DFT results

When cubic In1 La2 Mg1 (Fm-3m) is calculated with DFT-r2SCAN, the electrons per atom (filled shells, In 5p) is 2.4 and the band centre from the Fermi level (filled shells, In 5p) is -1.33 eV.